DFT results

Crystal & Symmetry & System & Method & Result & experiment \\
\hline
GdScO3 & Pnma & +2% uniaxial strain along [100] & PBEsol & lowest optical phonon frequency at Γ (imaginary shown as negative) 79.35 1/cm & - \\
Pd2Au2Zn & I4/mmm, tetragonal & - & HISS & lowest optical phonon frequency at Γ (imaginary shown as negative) 71.56 1/cm & - \\
Cd4SSe3 & Pmn2_1, orthorhombic & at 1.5 GPa & HSE06 & lowest optical phonon frequency at Γ (imaginary shown as negative) 34.64 1/cm & - \\
cubic AlP & - & +1.5% (111) biaxial strain & PBEsol & lowest optical phonon frequency at Γ (imaginary shown as negative) 420.5 1/cm; average high-frequency dielectric constant 8.356; lattice thermal conductivity at 300 K, averaged over x, y and z 79.79 W/mK; phonon thermal conductivity perpendicular to the c-axis at 300 K 78.72 W/mK; κ_ph ∥ c at 300 K 81.93 W/mK; average lattice thermal conductivity of the isotopically pure crystal at 300 K 79.79 W/mK & unstrained AlP (F-43m): electronic permittivity = 7.54, thermal conductivity = 0.9 W/(cm K) (300 K); unstrained AlP (zincblende, F-43m): thermal conductivity = 0.9 W/(cm K), or 90 W/(m K) \\
CaLi2Zn2 & I4/mmm, tetragonal & using the CaCu2Zn2 cell parameters & PET-OMat-S (machine-learned potential) & lowest optical phonon frequency at Γ (imaginary shown as negative) 56.67 1/cm & - \\
argyrodite Li6PO5Cl & - & - & r2SCAN+D4 & lowest optical phonon frequency at Γ (imaginary shown as negative) -103.1 1/cm; average high-frequency dielectric constant 2.601; orientationally averaged refractive index in the long-wavelength limit 1.613; n_e − n_o 0.000 & - \\
LaPtCuGa & R3m, rhombohedral & - & MACE-MPA-0 (machine-learned potential) & lowest optical phonon frequency at Γ (imaginary shown as negative) 58.82 1/cm & - \\
KY2NbO6 & C2/m, monoclinic & - & r2SCAN & lowest optical phonon frequency at Γ (imaginary shown as negative) 97.94 1/cm; average high-frequency dielectric constant 3.824; orientationally averaged refractive index in the long-wavelength limit 1.955 & - \\